Compound & Symmetry & Case & Functional & Remark & Work function Φ [eV] & experiment \\
\hline
FeLiP & P4/nmm, #129 & (100) facet, 9.2-Å-thick slab & PBEsol & doubtful & 4.3 & - \\
AuInSn & C2/m, #12 & (110) facet, 10.7-Å-thick slab & LDA & - & 4.4 & - \\
LiTa2S4 & - & neutral S vacancy (6-fold site) in a sheet, 28-atom cell & RPBE & doubtful & 5.4 & - \\
InN2P & P3m1, #156 & free-standing 2D crystal, 2 layers thick & LDA & doubtful & 5.1 & - \\
NiPtV & Imm2, #44 & (110) facet, 6.5-Å-thick slab & PBE & - & 5.0 & - \\
Nb2C & Pnma & (100) surface, 5.4 Å film & optB88-vdW & - & 3.6 & - \\
Ta2NbC3 & Immm & (001) surface, 14.2 Å film & PBE & - & 4.1 & - \\
Nb2CN & C2/m & (010) surface, 4.7 Å film & PBE & - & 4.0 & - \\
CeSn3 & - & (111) film, about 8 Å thick & PBEsol & - & 3.9 & - \\
NbPdS6Ta & - & free-standing 2D crystal & PBE & - & 5.6 & - \\
C40 niobium disilicide & P6_222, #180 & (0001) facet, 4.4-Å-thick slab & revPBE & - & 4.2 & NbSi2 (P6222): work function = 4.18 eV (298 K) \\
metallic rhodium & - & film with its surfaces parallel to the (110) planes, thickness of about 13 Å, with substitution of the outermost Rh by Ni & PBE & doubtful & 4.7 & - \\
CNNbTi & R3m, #160 & (11-20) facet, 7.7-Å-thick slab & PBE & - & 3.5 & - \\
cobalt diiodide & P-3m1, #164 & free-standing 2D crystal, 2 layers thick & rev-vdW-DF2 & - & 4.8 & - \\
Se4SnV & P2/m, #10 & free-standing 2D crystal, 2 layers thick & PBE & - & 5.5 & - \\
HfZrS2Te2 & Pm & sheet, 2 layers & r²SCAN & - & 4.7 & - \\